First-principles data

## PtSi₂As₄ (P-1)
r2SCAN+rVV10 results
net magnetization: 0.0 μ_B/atom

## Sc6Ga2BC (Fm-3m)
DFT-PBEsol results
mean atomic volume: 18 A^3/atom

## Ba₂Ru₂O₇ (Ima2)
DFT-HSE06 results
calculated band gap E_g: 1.4 eV

## CaFeIn (Cmmm)
DFT-r2SCAN results
E_form: -0.3 eV per atom